First-principles data

Calculations on O3PbZn2 (Immm) with DFT-PBEsol (remark: without LO-TO splitting) yield a top zone-centre optical mode of 535 1/cm. Calculations on V2Al (I4/mmm) with DFT-HSE06 yield an average volume per atom of 13.9 A^3/atom. Calculations on In2Ga4Te5Se (Cm) (+3% biaxial strain in the (010) plane, other dimensions held) with DFT (LDA) yield a theoretical E_g of 0.72 eV. With PET-OMat-S (machine-learned potential), we obtain for CoMnNi2Pd2 (P2/m) (+0.75% strain applied along the [010] axis) an average volume per atom of 12.9 A^3/atom. Calculations on Mn3Se4 (Fd-3m) (in the Ni3Se4 lattice) with DFT-r2SCAN yield a mean nearest-neighbor separation of 2.312 Å and a Mn-site bond distance averaged over the first neighbor shell of 2.377 Å. With DFT-r2SCAN, we obtain for Nb3Ni2 (P63/mmc) (in the Nb3Pt2 lattice) a B_0 of 81 GPa. Calculations on Br3Ca2Cl4Cs4I (Amm2) with LAK yield a theoretical minimum direct band gap of 4.792 eV. Calculations on Fe3GeO4 (I-42m) (in the Cu3GeO4 lattice) with TM yield a DOS near E_F (about ±0.2 eV) of 0.623 states/eV per atom, a spin polarization near the Fermi level of -90.80 % and a maximum atom-resolved spin moment of 3.318 Bohr magnetons.